DFT results

Y2NiPtGa4 in Amm2; r²SCAN; plasma frequency ω_p 3.99 eV; rms Fermi velocity ⟨v_F²⟩^(1/2) 5.45 ×10⁵ m/s; product of resistivity and mean free path 17.9 ×10⁻¹⁶ Ω m²; ħω_p,min 3.06 eV; highest plasma frequency ω_p in any direction 4.89 eV; product of bulk resistivity and mean free path (ρ_0λ) along the optimal axis 12.0 ×10⁻¹⁶ Ω m²
Zr6NiBi2 in P-62m; r²SCAN; Zr-4d N(E_F) per eV per Zr atom 0.90; Ni-3d N(E_F) per eV per Ni atom 0.47; Bi-6s N(E_F) per eV per Bi atom 0.006; Bi-6p N(E_F) per eV per Bi atom 0.064
Sc2IrPt in P4/mmm; r²SCAN; volume 17.1 A^3/atom
TiMnAs2 in P-3m1; r²SCAN; magnetization M 1.05 μB per atom
ZrCoAl5 in P4/mmm; r²SCAN; bulk elastic modulus 121 GPa
Ag2BiCuF8 in P-1; r²SCAN; spin polarisation P(E_F) 100 %
Sr2InSn2 in C2/m; r²SCAN; density of states at the Fermi level 0.27 per eV per atom
Ag2VSe4 in P-42m; r2SCAN+rVV10; rigidity modulus 6.6 GPa; elastic modulus 18.2 GPa; Poisson's ratio 0.37; ρ 5.12 g/cm^3; bulk modulus B 21.3 GPa; universal elastic anisotropy index 6.7
C15H10BrClO3S in P-1; r2SCAN+rVV10; average Bader volume of C 10.4 Å3; average Bader volume of H 6.4 Å3; average Bader volume of O 16.7 Å3; average Bader volume of S 6.6 Å3; average Bader volume of Br 36.5 Å3; average Bader volume of Cl 30.1 Å3
BaPdGa4 in Pmma; r²SCAN; ε_2^inter(0.5 eV) 47; ε_2^inter(0.75 eV) 30; ε_2^inter(1 eV) 30; ε_2^inter(1.25 eV) 31; ε_2^inter(1.5 eV) 29; ε_2^inter(2 eV) 22
ZrSnSe3 in Pnma; r2SCAN + spin-orbit coupling; spin splitting of the valence band 0.00 meV; valence-band spin-splitting strength α_v 0.00 eV Å; conduction-band spin splitting 0.00 meV; spin-splitting coefficient α for conduction electrons 0.00 eV Å
NbIr8 in I4/mmm; r²SCAN; Nb 4d orbital occupancy per atom 4.1; DOS-weighted average of E − E_F over occupied Nb 4d states -3.53 eV; Ir 5d orbital occupancy per atom 7.8; DOS-weighted average of E − E_F over occupied Ir 5d states -3.62 eV
NbMo2B4 in Immm; r²SCAN; average Bader volume of Nb 10.9 Å3; average Bader volume of Mo 12.8 Å3; average Bader volume of B 8.1 Å3
K2YNpTe4 in P2/m; r2SCAN+rVV10 shifted to the HSE06 gap; theoretical blueshift of the absorption onset from the bandgap 0.23 eV; absorption threshold for vertical transitions at α = 10 μm⁻¹ 2.54 eV; coefficient of direct absorption for 589 nm light 2.1 per μm; ideal solar conversion efficiency of a 0.5 micron thick PV cell without phonon-assisted absorption 21.1 %
CaMgSnO4 in Imma; r²SCAN; average net Bader charge per Ca atom 1.57 e; average net Bader charge per Mg atom 1.76 e; average net Bader charge per Sn atom 2.51 e; average net Bader charge per O atom -1.46 e
Rh5IrPt6 in Immm; r²SCAN; density of states at the Fermi level 1.55 per eV per atom